Simulation summary

| Formula | Case | Theory | Remark | Result |
|---|---|---|---|---|
| ZnEt2 adsorbed on amorphous Si3N4 with 4.3 F and 4.3 NH per nm² | coverage 0.86 per nm², intact | ωB97M-V//r2SCAN+rVV10 | not checked against measurements; one small patch, and a learned potential made the glass; the surface is metastable, as it has a lower form | energy of adsorption, negative when adsorption is favorable -0.82 eV |
| adsorbed (CH3)3CNH2 on Ru(0001) with preadsorbed CH2CHCH2 at 2.9 per nm² | 1.02 nm² cell | r2SCAN+rVV10//rev-vdW-DF2 | the same calculation in rev-vdW-DF2 missed its lab check on clean surfaces | E_ad (negative = bound) -1.21 eV; ΔE_ads relative to the clean surface (positive = weaker adsorption) 0.44 eV |
| CF2 adsorbed on the clean InAs(110) surface | coverage 0.64 per nm², intact | r2SCAN+rVV10 | this method missed its lab check; a bond of the surface opens | energy of adsorption, negative when adsorption is favorable -1.13 eV |
| Al(CH3CH(CH2)CH3)2(hfac) adsorbed on Al/Cu-terminated η2-CuAl(001) (axes b < c < a) | hfac: hexafluoroacetylacetonate | r2SCAN+rVV10//rev-vdW-DF2 | the same calculation in rev-vdW-DF2 missed its lab check | E_ad (negative = bound) -3.28 eV; E_form (ref. Al(s), CH4(g), H2O(g), HF(g), H2(g)) 11.09 eV |
| RhCl(CO)2 adsorbed on Si-terminated MnP-type RhSi(011) (axes b < a < c) precovered with 12.6 Si per nm² | 1.58 nm² cell | optB88-vdW//rev-vdW-DF2 | the same calculation in rev-vdW-DF2 missed its lab check on clean surfaces; the surface itself rearranges; an adsorbed state may be short-lived; it may split as it lands; the search may have missed a lower arrangement of the layer | E_ad (negative = bound) -3.05 eV; ΔE_ads relative to the clean surface (positive = weaker adsorption) 0.40 eV |
| Al(N(CH3)2)3 adsorbed on Al-terminated θ-CuAl2(001) precovered with 2.2 hfac per nm² | 1.83 nm² cell, hfac: hexafluoroacetylacetonate | r2SCAN+rVV10//rev-vdW-DF2 | the same calculation in rev-vdW-DF2 missed its lab check on clean surfaces; the surface itself rearranges; the layer rearranges into a higher form than its reference, and a lower one may exist; the layer has a lower arrangement that the search missed; the search may have missed a lower arrangement of the layer | E_ad (negative = bound) -1.77 eV |
| MgCp2 adsorbed on a free monolayer of h-BN | coverage 0.74 per nm², intact | HSE06-D3//r2SCAN+rVV10 | not checked against measurements | energy of adsorption, negative when adsorption is favorable -0.44 eV |
| tBuNH2 adsorbed on bare monoclinic ZrO2(-111) | coverage 0.75 per nm², intact | ωB97M-V//r2SCAN+rVV10 | - | energy of adsorption, negative when adsorption is favorable -1.72 eV |
| HBr on hydroxylated SrO-terminated tetragonal SrTiO3(001) with 3.3 μ2-OH (Sr–OH–Sr) and 3.3 lattice OH per nm² | coverage 0.83 per nm², intact | ωB97M-V//r2SCAN+rVV10 | not checked against measurements; the real surface's reconstruction is left out; the surface is metastable, as it has a lower form; at best metastable, as a reacted form is lower in r2SCAN+rVV10 | energy of adsorption, negative when adsorption is favorable -0.38 eV |
| Si2Cl6 on Si-terminated tetragonal MoSi2(112) with 6.5 preadsorbed Cl atoms per nm² | 1.24 nm² cell | r2SCAN+rVV10//rev-vdW-DF2 | the same calculation in rev-vdW-DF2 missed its lab check on clean surfaces; the surface itself rearranges; may include a further rebuilding of the surface | E_ad (negative = bound) -0.53 eV; ΔE_ads relative to the clean surface (positive = weaker adsorption) 0.06 eV |
| H2O adsorbed on Rh(211) precovered with 1.7 (Cp) per nm² | 1.78 nm² cell | RPBE//rev-vdW-DF2 | the same calculation in rev-vdW-DF2 missed its lab check on clean surfaces; the search may have missed a lower arrangement of the layer | E_ad (negative = bound) -0.15 eV |
| Si(OEt)4 adsorbed on bare wurtzite ZnO(10-10) | coverage 0.54 per nm², intact | RPBE-D3//r2SCAN+rVV10 | not checked against measurements | energy of adsorption, negative when adsorption is favorable -2.62 eV |